Simulation summary

SiO$_{2}$(101) surface (α-cristobalite) bearing 4.9 OH/nm² as single silanols, reaction O-SiMe3* + H2O → O-H* + SiMe3(OH) (inhibitor's displacement; following O-H* + SiMe3(NMe2) → O-SiMe3* + HNMe2; the grafted Si is bonded to one O of the surface), slab model with a 1.63 nm² lateral cell | RPBE//r2SCAN+rVV10 (remark: not checked against measurements) | adsorption energy before reaction (negative if bound) -0.34 eV | reaction energy after desorption of the gaseous product, relative to the separated reactants 0.04 eV | pre-desorption reaction energy, from separated reactants to adsorbed products -0.29 eV | energy of desorption of the gaseous product 0.33 eV
otherwise H-covered Si(110), reaction PH3(g) → PH2* + H* (dissociative adsorption) at two top atoms that surface each other across a trough (bare Si and bare Si), 1.25 nm² cell | r2SCAN+rVV10 (remark: not checked against measurements) | adsorption energy before reaction (negative if bound) -0.97 eV | energy change on going from the separated reactants to the product -2.50 eV
otherwise H-covered Si(001)-2×1, reaction GeCl4(g) → GeCl3* + Cl* (dissociative adsorption; GeCl3 goes to the Si atom and Cl to the Ge atom) at neighbouring atoms of two dimers in one row (bare Si and bare Ge), 2.36 nm² cell | rev-vdW-DF2//r2SCAN+rVV10 (remark: not checked against measurements) | adsorption energy before reaction (negative if bound) -0.41 eV | energy change on going from the separated reactants to the product -2.83 eV | energy of the product at the best site found, relative to the separated reactants -3.16 eV